dissociation of adsorbed SiIN(CH3)2 into adsorbed SiN(CH3)2 and I on Si/Ti-terminated C54 TiSi2(131) (a < b < c setting) by harmonic transition-state theory on optB88-vdW//rev-vdW-DF2 (remark: the same calculation in rev-vdW-DF2 missed its lab check on barriers; a bond is so stretched that an adsorbate may be little more than its pieces) → log10(kf/s⁻¹) at 200 °C 8.7, log10(kf/s⁻¹) at 300 °C 9.4, log10(kf/s⁻¹) at 400 °C 9.9
surface step MoCl4* + Si* → MoCl3* + SiCl* on the Si-terminated tetragonal MoSi2(112) surface carrying 16.9 preadsorbed Si per nm², 1.24 nm² surface supercell by harmonic transition-state theory on r2SCAN+rVV10//rev-vdW-DF2 (remark: the same calculation in rev-vdW-DF2 missed its lab check on clean surfaces' barriers; the surface itself rearranges; the layer rearranges into a lower form than its reference; the layer has a lower arrangement that the search missed; may be too fast, as any rise to the separated fragments isn't counted) → log10 of the forward rate constant in s⁻¹ at 200 °C, per site at unit coverages 9.1, log10 of the forward rate constant in s⁻¹ at 300 °C, per site at unit coverages 9.8, log10 of the forward rate constant in s⁻¹ at 400 °C, per site at unit coverages 10.4
O2* → 2 O* over hfac-covered Rh(111) at an hfac density of 1.3 nm⁻², 1.57 nm² cell, hfac: hexafluoroacetylacetonate by harmonic transition-state theory on RPBE//rev-vdW-DF2 → log10(kf/s⁻¹) at 200 °C 12.0, log10(kf/s⁻¹) at 300 °C 12.2, log10(kf/s⁻¹) at 400 °C 12.3, log10 of the site-normalized backward rate constant in s⁻¹ at unit coverages, 300 °C -8.7
surface reaction (CH3)3CNH2_ads → CH3C(CH3)CH3_ads + NH2_ads at the Hf/N-terminated (100) surface of HfN by harmonic transition-state theory on rev-vdW-DF2 (remark: this method missed its lab check on barriers) → log10(kf/s⁻¹) at 200 °C 1.0, log10(kf/s⁻¹) at 300 °C 3.2, log10(kf/s⁻¹) at 400 °C 4.7, log10 of the site-normalized backward rate constant in s⁻¹ at unit coverages, 300 °C -4.5, log10 of the probability of reaction per surface impingement from the gas at 300 °C -3.2
elementary step Ni(CH3NC(CH3)NCH2)_ad → Ni_ad + CH3NC(CH3)NCH2_ad on aluminum-terminated NiAl(100) by harmonic transition-state theory on r2SCAN+rVV10//rev-vdW-DF2 (remark: the same calculation in rev-vdW-DF2 missed its lab check on barriers; the saddle has no imaginary mode on a rigid slab; an earlier saddle may be higher) → log10(kf/s⁻¹) at 200 °C 3.1, log10(kf/s⁻¹) at 300 °C 4.7, log10(kf/s⁻¹) at 400 °C 5.9, log10 of the site-normalized backward rate constant in s⁻¹ at unit coverages, 300 °C 3.1
reaction SiH3CH3* → SiH2CH3* + H* on Si-terminated MnP-type RhSi(011) (axes b < a < c) precovered with 8.8 CH3 per nm², 1.58 nm² surface supercell by harmonic transition-state theory on RPBE//rev-vdW-DF2 (remark: the layer rearranges into a lower form than its reference; the layer has a lower arrangement that the search missed; the barrier may be too high, as the path starts above the reactants' lowest state; counts from the reactant's rearranged layer; the top may be too high, as its layer is in a higher form than the reactant's; the search may have missed a lower arrangement of the layer; the reactant is unbound in this method, so this means little) → log10(kf/s⁻¹) at 200 °C -13.5, log10(kf/s⁻¹) at 300 °C -9.4, log10(kf/s⁻¹) at 400 °C -6.6
MoO2Br2* + Si* → MoO2Br* + SiBr* on Si-terminated Mo3Si(110) with a Si precoverage of 8.9 per nm², 1.35 nm² surface supercell by harmonic transition-state theory on RPBE//rev-vdW-DF2 (remark: the surface itself rearranges; only an estimate, as no saddle converged; may be too fast, as any rise to the separated fragments isn't counted) → log10 of the forward rate constant in s⁻¹ at 200 °C, per site at unit coverages 11.5, log10 of the forward rate constant in s⁻¹ at 300 °C, per site at unit coverages 11.7, log10 of the forward rate constant in s⁻¹ at 400 °C, per site at unit coverages 11.8
the reaction CC(O)CHC(O)O* → OC(O)CHCO* + C* on Pt(111) by harmonic transition-state theory on rev-vdW-DF2 (remark: this method missed its lab check on barriers) → log10(kf/s⁻¹) at 200 °C 6.9, log10(kf/s⁻¹) at 300 °C 8.0, log10(kf/s⁻¹) at 400 °C 8.8, log10 of the site-normalized backward rate constant in s⁻¹ at unit coverages, 300 °C 3.5
reaction Ir(cod)(Cp)* → Ir(cyclo[CCHCHCHCH])(cod)* + H* on Ir(211) precovered with 1.6 (Cp) per nm², 1.82 nm² cell, cod: 1,5-cyclooctadiene by harmonic transition-state theory on r2SCAN+rVV10//rev-vdW-DF2 (remark: the same calculation in rev-vdW-DF2 missed its lab check on clean surfaces' barriers; an adsorbate's ring lies on the surface, and has nearly left its metal; the barrier may be far too high, as the path may not begin at the reactant's lowest pose; may be too fast, as any rise to the separated fragments isn't counted) → log10(kf/s⁻¹) at 200 °C 7.7, log10(kf/s⁻¹) at 300 °C 8.5, log10(kf/s⁻¹) at 400 °C 9.2
step in which adsorbed RuF5 and adsorbed AlCl2 react to give adsorbed RuF4 and adsorbed AlCl2F on Al/Ru-terminated RuAl(110) by harmonic transition-state theory on rev-vdW-DF2 (remark: this method missed its lab check on barriers) → log10 of the forward rate constant in s⁻¹ at 200 °C, per site at unit coverages 8.3, log10 of the forward rate constant in s⁻¹ at 300 °C, per site at unit coverages 8.9, log10 of the forward rate constant in s⁻¹ at 400 °C, per site at unit coverages 9.4, log10 of the site-normalized backward rate constant in s⁻¹ at unit coverages, 300 °C -5.6
CH3N(CH3)CH2CH2N* dissociation to CH3N(CH2)CH2CH2N* + H* on the CoSi2(110) surface exposing both Co and Si by harmonic transition-state theory on optB88-vdW//rev-vdW-DF2 (remark: the same calculation in rev-vdW-DF2 missed its lab check on barriers) → log10(kf/s⁻¹) at 200 °C 3.8, log10(kf/s⁻¹) at 300 °C 5.6, log10(kf/s⁻¹) at 400 °C 6.8, log10 of the site-normalized backward rate constant in s⁻¹ at unit coverages, 300 °C 6.7
reaction Mo((CH3)3CN)2(N(CH3)2)2* → Mo((CH3)3CN)2(CH3NCH2)(N(CH3)2)* + H* on Mo(321) precovered with 16.2 B per nm², 1.67 nm² surface supercell by harmonic transition-state theory on r2SCAN+rVV10//rev-vdW-DF2 (remark: the same calculation in rev-vdW-DF2 missed its lab check on clean surfaces' barriers; an adsorbed state may be short-lived; the barrier may be far too high, as the path may not begin at the reactant's lowest pose; only an estimate, as no saddle converged; may be too fast, as any rise to the separated fragments isn't counted) → log10(kf/s⁻¹) at 200 °C -2.7, log10(kf/s⁻¹) at 300 °C 0.1, log10(kf/s⁻¹) at 400 °C 2.1